Relaxed structures from a DFT study of these cases:
- RuO4 adsorbed on bare Ru(10-10)
- the reaction RuO4 → RuO3* + O* on bare Ru(10-10)

They can include metastable forms and reference structures, such as a clean host or a free molecule. Learned potentials proposed many of the starting structures, and made any amorphous part.

A slab (O4Ru65, net moment 0.4 μB), relaxed in r2SCAN+rVV10 with the first 32 atoms held:
69
Lattice="10.788 0 0 -5.394 8.5036 0 0 0 25" pbc="T T F"
Ru 0 1.063 6
Ru 2.697 1.063 6
Ru 5.394 1.063 6
Ru 8.091 1.063 6
Ru -2.697 5.315 6
Ru 0 5.315 6
Ru 2.697 5.315 6
Ru 5.394 5.315 6
Ru -1.348 3.189 6.779
Ru 1.348 3.189 6.779
Ru 4.045 3.189 6.779
Ru 6.743 3.189 6.779
Ru -4.045 7.441 6.779
Ru -1.348 7.441 6.779
Ru 1.348 7.441 6.779
Ru 4.045 7.441 6.779
Ru 1.348 1.063 8.336
Ru 4.045 1.063 8.336
Ru 6.743 1.063 8.336
Ru 9.44 1.063 8.336
Ru -1.348 5.315 8.336
Ru 1.348 5.315 8.336
Ru 4.045 5.315 8.336
Ru 6.743 5.315 8.336
Ru 0 3.189 9.114
Ru 2.697 3.189 9.114
Ru 5.394 3.189 9.114
Ru 8.091 3.189 9.114
Ru -2.697 7.441 9.114
Ru 0 7.441 9.114
Ru 2.697 7.441 9.114
Ru 5.394 7.441 9.114
Ru 0 1.063 10.681
Ru 2.717 1.063 10.672
Ru 5.393 1.063 10.698
Ru 8.07 1.063 10.672
Ru -2.697 5.315 10.702
Ru -0.001 5.311 10.707
Ru 2.697 5.315 10.702
Ru 5.394 5.318 10.707
Ru -1.369 3.198 11.453
Ru 1.368 3.198 11.453
Ru 4.04 3.188 11.463
Ru 6.748 3.188 11.463
Ru -4.026 7.432 11.453
Ru -1.354 7.442 11.463
Ru 1.354 7.442 11.463
Ru 4.025 7.433 11.453
Ru 1.324 1.063 12.922
Ru 9.463 1.063 12.922
Ru 4.045 1.063 13.005
Ru 6.742 1.063 13.005
Ru 4.022 5.276 13.006
Ru 6.766 5.276 13.007
Ru -1.372 5.355 13.007
Ru 1.372 5.354 13.007
Ru 5.394 3.188 13.697
Ru 0.002 7.44 13.697
Ru 2.679 3.123 13.812
Ru 8.107 3.122 13.813
Ru 0 3.21 13.795
Ru 5.396 7.418 13.795
Ru -2.717 7.507 13.811
Ru 2.711 7.51 13.814
Ru -0.001 1.063 15.127
O -1.347 2.63 15.232
O 1.345 2.63 15.233
O -4.05 8.001 15.234
O 4.046 8 15.23

A slab (O4Ru65, net moment 0.8 μB), relaxed in r2SCAN+rVV10 with the first 32 atoms held:
69
Lattice="10.788 0 0 -5.394 8.5036 0 0 0 25" pbc="T T F"
Ru 0 1.063 6
Ru 2.697 1.063 6
Ru 5.394 1.063 6
Ru 8.091 1.063 6
Ru -2.697 5.315 6
Ru 0 5.315 6
Ru 2.697 5.315 6
Ru 5.394 5.315 6
Ru -1.348 3.189 6.779
Ru 1.348 3.189 6.779
Ru 4.045 3.189 6.779
Ru 6.743 3.189 6.779
Ru -4.045 7.441 6.779
Ru -1.348 7.441 6.779
Ru 1.348 7.441 6.779
Ru 4.045 7.441 6.779
Ru 1.348 1.063 8.336
Ru 4.045 1.063 8.336
Ru 6.743 1.063 8.336
Ru 9.44 1.063 8.336
Ru -1.348 5.315 8.336
Ru 1.348 5.315 8.336
Ru 4.045 5.315 8.336
Ru 6.743 5.315 8.336
Ru 0 3.189 9.114
Ru 2.697 3.189 9.114
Ru 5.394 3.189 9.114
Ru 8.091 3.189 9.114
Ru -2.697 7.441 9.114
Ru 0 7.441 9.114
Ru 2.697 7.441 9.114
Ru 5.394 7.441 9.114
Ru 0 1.057 10.691
Ru 2.701 1.066 10.699
Ru 5.399 1.06 10.704
Ru 8.091 1.056 10.704
Ru -2.697 5.32 10.709
Ru 0.006 5.316 10.702
Ru 2.705 5.322 10.693
Ru 5.405 5.31 10.673
Ru 4.057 7.445 11.43
Ru -1.344 3.181 11.483
Ru 1.337 3.192 11.475
Ru 4.059 3.196 11.475
Ru 6.741 3.189 11.456
Ru -4.044 7.447 11.454
Ru -1.334 7.45 11.489
Ru 1.352 7.425 11.503
Ru 4.073 5.343 12.908
Ru 1.343 1.028 13.008
Ru 9.43 1.005 12.994
Ru 4.055 1.093 12.997
Ru 6.714 1.095 13.01
Ru -1.327 5.319 13.007
Ru 6.788 5.32 12.98
Ru 1.346 5.314 13.087
Ru -0.051 3.147 13.683
Ru 2.634 3.153 13.685
Ru 8.098 3.181 13.684
Ru -2.673 7.438 13.688
Ru -0.028 7.46 13.712
Ru 5.376 3.239 13.833
Ru 2.644 7.486 13.824
Ru 5.461 7.466 13.86
O 2.138 4.587 14.912
Ru 3.81 5.75 15.341
O 4.876 4.149 15.38
O 5.353 6.922 15.613
O 2.555 7.195 15.652

A slab (O4Ru65, net moment 0.4 μB), relaxed in r2SCAN+rVV10 with the first 32 atoms held:
69
Lattice="10.788 0 0 -5.394 8.5036 0 0 0 25" pbc="T T F"
Ru 0 1.063 6
Ru 2.697 1.063 6
Ru 5.394 1.063 6
Ru 8.091 1.063 6
Ru -2.697 5.315 6
Ru 0 5.315 6
Ru 2.697 5.315 6
Ru 5.394 5.315 6
Ru -1.348 3.189 6.779
Ru 1.348 3.189 6.779
Ru 4.045 3.189 6.779
Ru 6.743 3.189 6.779
Ru -4.045 7.441 6.779
Ru -1.348 7.441 6.779
Ru 1.348 7.441 6.779
Ru 4.045 7.441 6.779
Ru 1.348 1.063 8.336
Ru 4.045 1.063 8.336
Ru 6.743 1.063 8.336
Ru 9.44 1.063 8.336
Ru -1.348 5.315 8.336
Ru 1.348 5.315 8.336
Ru 4.045 5.315 8.336
Ru 6.743 5.315 8.336
Ru 0 3.189 9.114
Ru 2.697 3.189 9.114
Ru 5.394 3.189 9.114
Ru 8.091 3.189 9.114
Ru -2.697 7.441 9.114
Ru 0 7.441 9.114
Ru 2.697 7.441 9.114
Ru 5.394 7.441 9.114
Ru 0.002 1.063 10.7
Ru 2.7 1.064 10.696
Ru 5.397 1.064 10.702
Ru 8.097 1.056 10.704
Ru -2.688 5.314 10.702
Ru 0.007 5.315 10.706
Ru 2.702 5.312 10.693
Ru 5.422 5.312 10.667
Ru 1.342 3.174 11.446
Ru 6.752 3.182 11.448
Ru 4.067 7.444 11.437
Ru -1.338 3.177 11.483
Ru 4.061 3.192 11.472
Ru -4.049 7.441 11.465
Ru -1.343 7.443 11.479
Ru 1.353 7.434 11.496
Ru 4.045 5.352 12.908
Ru 9.439 1.041 13.004
Ru 1.339 1.065 13.011
Ru 4.047 1.066 12.997
Ru 6.701 1.11 13.009
Ru -1.384 5.313 13.001
Ru 1.327 5.29 13.005
Ru 6.756 5.292 12.988
Ru 8.104 3.178 13.699
Ru -0.047 7.43 13.697
Ru -2.705 7.46 13.683
Ru -0.008 3.18 13.759
Ru 2.733 3.189 13.803
Ru 5.373 3.233 13.799
Ru 5.391 7.4 13.832
Ru 2.622 7.473 13.786
O 1.373 4.338 14.856
O 4.145 3.687 15.285
Ru 3.298 5.514 15.287
O 4.909 6.497 15.407
O 2.235 7.086 15.586

A slab (O4Ru65, net moment 0.5 μB), relaxed in r2SCAN+rVV10 with the first 32 atoms held:
69
Lattice="10.788 0 0 -5.394 8.5036 0 0 0 25" pbc="T T F"
Ru 0 1.063 6
Ru 2.697 1.063 6
Ru 5.394 1.063 6
Ru 8.091 1.063 6
Ru -2.697 5.315 6
Ru 0 5.315 6
Ru 2.697 5.315 6
Ru 5.394 5.315 6
Ru -1.348 3.189 6.779
Ru 1.348 3.189 6.779
Ru 4.045 3.189 6.779
Ru 6.743 3.189 6.779
Ru -4.045 7.441 6.779
Ru -1.348 7.441 6.779
Ru 1.348 7.441 6.779
Ru 4.045 7.441 6.779
Ru 1.348 1.063 8.336
Ru 4.045 1.063 8.336
Ru 6.743 1.063 8.336
Ru 9.44 1.063 8.336
Ru -1.348 5.315 8.336
Ru 1.348 5.315 8.336
Ru 4.045 5.315 8.336
Ru 6.743 5.315 8.336
Ru 0 3.189 9.114
Ru 2.697 3.189 9.114
Ru 5.394 3.189 9.114
Ru 8.091 3.189 9.114
Ru -2.697 7.441 9.114
Ru 0 7.441 9.114
Ru 2.697 7.441 9.114
Ru 5.394 7.441 9.114
Ru -0.001 1.063 10.685
Ru 2.686 1.059 10.708
Ru 5.405 1.059 10.709
Ru 8.092 1.063 10.684
Ru -2.696 5.314 10.705
Ru -0.002 5.314 10.705
Ru 2.698 5.326 10.701
Ru 5.393 5.326 10.701
Ru 4.046 7.443 11.427
Ru -1.348 3.187 11.488
Ru 1.351 3.192 11.467
Ru 4.046 3.204 11.484
Ru 6.739 3.192 11.468
Ru -4.049 7.432 11.471
Ru -1.349 7.428 11.489
Ru 1.352 7.431 11.473
Ru 9.44 1.044 12.911
Ru 1.392 1.049 12.987
Ru 6.7 1.05 12.988
Ru 4.046 1.059 13.003
Ru -1.348 5.277 13.003
Ru 1.341 5.311 13.013
Ru 6.75 5.312 13.013
Ru 4.046 5.39 13.005
Ru 2.733 3.206 13.676
Ru 5.359 3.208 13.675
Ru -2.671 7.434 13.695
Ru -0.026 7.434 13.695
Ru 0.029 3.176 13.776
Ru 8.061 3.177 13.774
Ru 2.634 7.443 13.856
Ru 5.457 7.447 13.859
O -0.04 2.11 15.297
O 8.12 2.107 15.293
Ru 9.44 0.665 15.368
O 2.639 7.817 15.654
O 5.441 7.811 15.659
